DFT results

Q: What does PBE0-D3(BJ) on r2SCAN+rVV10 geometries give for the reaction B-O + HBr → B-Br + H-O of one molecule with one B-O bond in borophosphosilicate glass (BPSG) with 3 B and 2 P atoms per 14 Si atoms (Si28B6P4O75 cell) (at one 1.37 Å bond picked for a low transition state, with the attacked B bonded to 3 O, and the leaving O to 1 B and 1 Si at an angle of 118° to the bond) (remark: the glass is a bond-switching model)?
A: The calculated Γ-point band gap of the cell before the molecule is introduced is 7.73 eV and the calculated band gap Eg of the simulation cell (Γ point, pre-reactive complex) is 7.44 eV.

Task: estimate the PBE0-D3(BJ) on r2SCAN+rVV10 geometries result for the reaction Si-O + H2S → Si-SH + H-O of one molecule with one Si-O bond in phosphosilicate glass with one P to eight Si (modelled as Si32P4O74) (at one 1.63 Å bond picked for a low product, with the attacked Si bonded to 4 O, and the leaving O to 2 Si at an angle of 137° to the bond) (remark: the glass is a bond-switching model).
Answer: calculated Γ-point band gap of the cell before the molecule is introduced 7.93 eV, calculated band gap Eg of the simulation cell (Γ point, pre-reactive complex) 6.32 eV, calculated HOMO–LUMO gap of the transition-state cell at Γ 6.35 eV and calculated zone-center band gap of the reacted supercell 6.53 eV